Computed values

NH/TiN(111) (1 ML, bulk-continuation N sites), C atom (in C6H18N3Ti; bonded to 3 H and C; one of 2 alike) of the adsorbed product of the step N-Ti(NEtMe)3* + NH3 → N-Ti(NH2)(NEtMe)2* + HNEtMe (earlier: Ti(NEtMe)4 binds at N-H and loses NEtMe as HNEtMe), coverage 1.08 per nm² / r2SCAN on r2SCAN+rVV10 geometries (remark: an idealized termination; the product may have lower forms; the hole is probably overscreened in this small cell; a charge-transfer final state, so the main line may lie higher) / Bader charge of C (with the core hole, counting its charge) -1.15 e / adsorbate's gain of Bader electrons with the core hole (which overstates the charge transfer) 0.65
monoclinic hafnium dioxide, Lu-on-Hf substitution neighboring a C-on-O substitution, in its lowest form at each charge / HSE (remark: not checked against measurements) / lowest principal value of the elastic dipole (positive if it expands the crystal) (charge +3, Fermi level at the valence band top) 5.9 eV / middle principal value of the elastic dipole (positive if it expands the crystal) (charge +3, Fermi level at the valence band top) 15.2 eV / highest principal value of the elastic dipole (positive if it expands the crystal) (charge +3, Fermi level at the valence band top) 22.7 eV
hydroxyl-covered monoclinic ZrO2(-111) with a bridging OH density of 4.5 × 10¹⁴ cm⁻², Al atom (bonded to 2 C and Cl, and to 2 O of the surface) of intact adsorbed AlMe2Cl, coverage 0.75 per nm² / PBEsol ΔSCF on r2SCAN+rVV10 geometries (remark: its lab check passed, but had no case like this; partly dissociated, with a bond stretched by over 18%; its calibration, in a metal, may not carry over; a bond of the surface opens) / core-level Al 2p3/2 binding energy (from the vacuum level of the adsorbate-free surface, calibrated to one measured line) 77.61 eV
interstitial O near the a-HfO2/a-InGaZn4O7 interface, 0.1 Å into the amorphous HfO2 from interface 2, bonded to 1 O at charge +2, bonded to 2 Hf + 1 In at charge -2 / HSE (remark: one site in one model; the glass itself may hold the carrier; this method missed its lab check) / transition level above valence band of amorphous InGaZn4O7 (+2/+1) 0.95 eV / transition level below conduction band of amorphous InGaZn4O7 (+2/+1) 1.53 eV / transition level above valence band of amorphous HfO2 (+2/+1) 0.96 eV / transition level below conduction band of amorphous HfO2 (+2/+1) 4.59 eV
heterostructure of SiO2 on 4H-SiC with (11-20) substrate orientation, Si atom (bonded to 3 C at 1.86 to 1.97 Å; 1.8 Å from the defect's centre; 7.1 Å into the 4H-SiC from the interface) at a C vacancy (charge 0; 6.9 Å into the 4H-SiC from the interface) in a stack / HSE06 ΔSCF (remark: atoms' shifts narrowly missed their lab check; one small model of the interface; the frozen core made Si's shifts 12% too large in test molecules) / core-level Si 2p binding-energy shift (relative to the same atom without the defect) -0.36 eV
subsurface P_i below the stepped Ir(211) surface, 1.4 P atoms/nm², most stable site 2.15 to 4.3 Å deep / rev-vdW-DF2 (remark: metastable, as a structure with a displaced host atom lies over 1 eV lower) / vibrational frequency of P in the fixed host (lowest of three modes) 450 cm⁻¹ / vibrational frequency of P in the fixed host (middle of three modes) 487 cm⁻¹ / vibrational frequency of P in the fixed host (highest of three modes) 509 cm⁻¹
amorphous gallium zinc oxide with an atomic Ga:Zn ratio of 2:1, O atom (of a hydroxyl; neighbours Ga at 2.00 Å (which has 4 O), Zn at 2.01 Å (4 O), Ga at 2.19 Å (3 O); H at 1.008 Å; 1.01 Å from the defect) at interstitial H (charge -1; as a hydroxyl; nearest metals Ga at 2.5 Å, Zn at 2.5 Å, Ga at 2.5 Å, Ga at 2.7 Å and Ga at 2.8 Å) / r²SCAN (remark: not checked against measurements; a learned potential made the glass; metals trap two of the electrons; without the cell's charged background, about 0.2 eV higher per unit of positive charge; with the core hole its sign may differ) / initial-state O 1s binding-energy shift (relative to its element's mean in the defect-free film) 0.99 eV / initial-state O 1s binding-energy shift (relative to the same atom without the defect) 0.71 eV
low-density a-InGaZnO4 (ρ = 5.53 g/cm³), Ga atom (neighbours O at 1.82, 1.83 and 1.87 Å; H at 1.64 Å; nearest metal Ga at 3.11 Å; 1.64 Å from the defect) at an O vacancy holding two H (charge 0; as two H on metals; the missing O was bonded to 3 In and 1 Ga; nearest metals Ga at 1.9 Å, In at 2.3 Å, In at 2.4 Å, In at 2.8 Å and Zn at 3.3 Å) / r2SCAN ΔSCF (remark: not checked against measurements; a learned potential made the glass; includes a lasting rearrangement of the glass) / core-level Ga 2p binding-energy shift (relative to its element's mean in the defect-free film) -0.11 eV
Co substituting for one Ru atom at a depth of 0.7 Å in Ru(10-10) / rev-vdW-DF2 (remark: its moment differs between functionals, so its structure may too) / change in the slab's magnetic moment 2.1 μB
SiH2(NHtBu)2 adsorbed on fluorinated rutile SnO2(110), with 4.7 terminal F and 4.7 bridging F per nm², coverage 0.58 per nm², reacted: its Si on 1 F, rearranged, and in the adsorbate 1 Si-H bond opened and 1 N-H bond formed / RPBE-D3//r2SCAN+rVV10 (remark: not checked against measurements; electrons probably enter the slab's conduction band, so it's sensitive to the cell and method; depends on the slab's thickness; other products may be lower) / reactive adsorption energy from the gas (negative if exothermic) -4.05 eV
AlHI2* → AlI2* + H* on the Al-terminated NiAl(100) surface / rev-vdW-DF2 / Al-H distance in the transition state (breaking bond) 2.62 Å / magnitude of the transition state's imaginary frequency (rigid slab) 62 cm-1 / net Bader charge on the adsorbate in the transition state -1.33 e / zero-point correction to the forward barrier -0.02 eV
a-SiO2 slab carrying 1.4 free OH per nm² of surface, etch step (*O)3SiF + HF(g) + NH3(g) → (*O)2SiF2 + *OH + NH3(g) (HF breaking the Si-O back bond, with NH3 as the proton's relay), at the Si that starts bonded to F at 1.58, O at 1.63, O at 1.63 and O at 1.65 Å, whose 1.65 Å bond breaks, 1.45 nm² cell / HSE06-D3(BJ)//r2SCAN+rVV10 (remark: r2SCAN+rVV10 missed its lab check on barriers; a barrierless path may exist; a higher saddle may lie on the way; one patch of a glass that a learned potential made; one site of one small amorphous model; the saddle covers only a later part of the step; the surface is metastable, as it has a lower form) / activation barrier (from the start of the path) 0.07 eV / transition-state energy (relative to the separated reactants) -1.29 eV / overall barrier (largest rise from any state to a later one, desorption included) 0.58 eV
alpha-aluminium oxide (space group No. 167), N-on-O substitution neighboring a Ge-on-Al substitution, charge -1, spin 1/2, about C1 symmetry, nucleus: O with 3 Al at 1.82 to 1.98 Å and 1 Ge at 1.98 Å, 1.98 Å from the atom with the most spin, mean of 2 alike / HSE (remark: this charge is never the stable one) / net p spin on the atom (in its PAW sphere) 0.076 electrons
ordered Hf0.5Zr0.5O2 (space group No. 7), W-on-Hf substitution neighboring a Si-on-Hf substitution, an ordered alloy, in its lowest form at each charge / DD-r2SCAN (remark: the supercell may bias an open shell's anisotropy; not checked against measurements) / lowest principal value of the elastic dipole (positive if it expands the crystal) (charge 0) -10.1 eV / middle principal value of the elastic dipole (positive if it expands the crystal) (charge 0) 0.0 eV / highest principal value of the elastic dipole (positive if it expands the crystal) (charge 0) 8.2 eV
Al6Re (space group No. 63), Re vacancy neighboring interstitial C / RPBE (remark: not checked against measurements; a host atom left its site as it relaxed; may depend on the cell's size) / formation energy relative to that of C's most stable site (extreme Al-rich limit, where a native defect costs no energy) 0.00 eV / formation energy relative to that of C's most stable site (extreme Re-rich limit, where a native defect costs no energy) 1.61 eV / formation energy relative to that of C's most stable site (chemical potentials midway between their two extremes) 0.34 eV
Fe_5 cluster on a 1T-HfS2 monolayer, lowest form found, unreacted with the surface / rev-vdW-DF2 (remark: the same calculation in r2SCAN+rVV10 missed its lab check; rests on an intact structure that is metastable against reacting with the surface; a cluster reacted with the surface in this method; the flat form isn't level) / energy to split into adsorbed clusters of 3 and 2 atoms 0.14 eV
amorphous indium gallium oxide with an atomic In:Ga ratio of 1:5, Ga atom (bonded to 6 O; 3.67 Å from the defect) at interstitial H (charge -1; as H on metal; nearest metals Ga at 1.5 Å, Ga at 2.7 Å, Ga at 2.8 Å, Ga at 2.9 Å and Ga at 3.1 Å) / HSE06 on r2SCAN geometries (remark: such values missed their lab check; a learned potential made the glass; usually not the lowest form at this charge; the sign means little, as η is near 1) / quadrupole coupling C_Q of ⁷¹Ga 16.3 MHz
amorphous indium gallium zinc oxide with an atomic ratio of In:Ga:Zn = 2:1:3, O atom (bonded to 2 In and 2 Zn; 3.39 Å from the defect) at an O vacancy holding one H (charge -1; as H on metal; the missing O was bonded to 2 In, 1 Ga and 1 Zn; nearest metals In at 2.0 Å, In at 2.2 Å, Zn at 2.5 Å, Ga at 3.0 Å and Zn at 3.1 Å) / r²SCAN (remark: such values missed their lab check; a learned potential made the glass; metals trap two of the electrons, and in HSE06 such forms are almost never as stable as charge +1) / quadrupole coupling C_Q of ¹⁷O -2.28 MHz / field-gradient asymmetry η 0.51
the reaction Co(Me-amd)2* → Co(CH3NC(CH2)NCH3)(Me-amd)* + H* on Si-terminated CoSi2(111) precovered with 8.1 Cl per nm², 1.49 nm² cell, Me-amd: N,N'-dimethylacetamidinate / RPBE//rev-vdW-DF2 (remark: the surface itself rearranges) / energy of the transition state relative to the gas-phase reactant 2.71 eV
amorphous Ga-Zn oxide (Ga:Zn = 1:2), O atom (neighbours Zn at 1.86 Å (which has 2 O), Zn at 1.90 Å (4 O), Zn at 2.05 Å (4 O), Zn at 2.10 Å (4 O); 2.67 Å from the defect) at an O vacancy (charge 0; the missing O was bonded to 1 Ga and 3 Zn; nearest metals Zn at 1.4 Å, Ga at 1.7 Å, Zn at 2.5 Å, Zn at 2.7 Å and Zn at 2.8 Å), 1 eV broadening, energy scale calibrated to ZnO's measured peak / r2SCAN with half a core hole (remark: not checked against measurements; a learned potential made the glass) / peak cross-section of the O K-edge absorption (1st of 2 peaks) 1.05 Mb / peak cross-section of the O K-edge absorption (2nd of 2 peaks) 1.19 Mb
SiH3SiH2SiH2 adsorbed on Si-terminated Mo3Si(110) precovered with 3.7 PF3 per nm², 1.35 nm² cell / rev-vdW-DF2 (remark: this method missed its lab check on clean surfaces; an adsorbate has partly split) / change in adsorption energy from the clean surface (positive if weaker) 0.64 eV
amorphous indium gallium oxide with an atomic In:Ga ratio of 2:1, O atom (bonded to 3 In; 2.22 Å from the defect) at interstitial H (charge +1; as a hydroxyl; nearest metals In at 2.5 Å, In at 2.6 Å, In at 2.8 Å, Ga at 2.9 Å and In at 3.0 Å) / r²SCAN (remark: such values missed their lab check; a learned potential made the glass; includes a lasting rearrangement of the glass) / quadrupole coupling C_Q of ¹⁷O 4.43 MHz / field-gradient asymmetry η 0.50
C at the Σ13 (431)[-111] symmetric tilt grain boundary in bcc W, 0.98 solute atoms per nm² / RPBE (remark: the same calculation in r2SCAN missed its lab check) / segregation energy from its most stable site in bulk W (negative if bound) (most stable site) -2.08 eV
formation of SiH3* and H* from SiH4* on the Ni/Si-terminated NiSi(111) slab with CO preadsorbed at a surface density of 8.6 nm⁻², 1.16 nm² cell / r2SCAN+rVV10//rev-vdW-DF2 (remark: the same calculation in rev-vdW-DF2 missed its lab check on clean surfaces' barriers; the surface itself rearranges; the layer rearranges into a higher form than its reference, and a lower one may exist; the barrier may be too low, as DFT didn't follow the whole path; the clean surface's value is doubtful; it binds differently on the clean surface) / energy of the transition state less that on the clean surface, both relative to the gas 0.95 eV